With DFT (PBEsol), we obtain for the band of the Hf-Cl stretch of Cl bonded to Hf (the higher in wavenumber of 2 such; one mode per cell) at the reacting site after the step O-HfCl3* + MeOH → O-HfCl2(OMe)* + HCl (earlier: HfCl4 binds at O-H and loses Cl as HCl) on OH-terminated α-cristobalite SiO2(101) with 4.9 single Si-OH groups per nm² (supercell cross-section 1.6 nm²) (remark: not checked against measurements; the product may have lower forms; less sure, as it couples to atoms that were held; rough, from few k-points) an integrated IR absorption intensity per cell, summed over both in-plane polarisations of 34 km/mol.